Computed values

[r2SCAN+D3(BJ)] NbMo3S4Se4 in P-6m2, neutral S-on-Se antisite (next to 3 Mo), 36-atom cell, from the pure elements: defect formation energy = -0.45 eV
[HSE06 hybrid DFT] Mg2PtSn in P6_3/mmc, No. 194, (0001) facet, 12.6 Å film (remark: doubtful: it includes the strain energy of another functional's geometry): E_surf = 0.96 J m⁻²
[HISS] HfNi2Si2 in P4/nmm, No. 129, (100) facet, 5.5 Å film: vacuum work function = 4.68 eV
[GW (G0W0@r2SCAN)] Ta2VO6 in C2/m, neutral V vacancy, 36-atom cell: calculated electronic gap between occupied and empty levels = 1.639 eV
[HSE06 hybrid DFT] Rb2CdNiF6 in Fm-3m, No. 225 (remark: not the ground state): Poisson's ratio (Voigt–Reuss–Hill average) = 0.296, polycrystalline longitudinal sound velocity = 4.799 km/s, polycrystalline transverse sound velocity = 2.584 km/s, Debye temperature derived from elastic moduli = 344.5 K
[r2SCAN meta-GGA] CrMnAl2 in P4mm, No. 99, (110) facet, 4.1 Å film (remark: doubtful): E_surf = 1.19 J m⁻²
[HSE06 hybrid DFT] W4Pt5Cu in P4/mmm, No. 123: calculated energy gap = 0.00 eV
[GGA-PBEsol] WZnAl2 in I-4m2, No. 119: electronic DOS in a window of about ±0.2 eV centered on the Fermi energy = 0.142 states/eV per atom, Hill-averaged shear modulus G_H = 109.9 GPa, VRH Young's modulus = 267.9 GPa, second-order elastic constant C11 = 273.7 GPa, second-order elastic constant C12 = 136.3 GPa, second-order elastic constant C13 = 75.51 GPa
[GGA-PBEsol] TiPd4 in I4/m, No. 87, (110) facet, 13.1 Å film: vacuum work function = 4.54 eV
[MACE-MPA-0 (machine-learned potential)] Ga3Al2B3P8 in P222, No. 16: Debye temperature derived from elastic moduli = 467.4 K
[r2SCAN+SOC] Ta3Nb3W2C4 in P3m1, No. 156, neutral Ta-site vacancy (VTa) (site 2 of 3), 48-atom cell: electronic DOS in a window of about ±0.4 eV centered on the Fermi energy = 0.401 states/eV per atom
[HSE06 hybrid DFT] K3BiO4 in P-1: calculated minimum direct band gap = 2.895 eV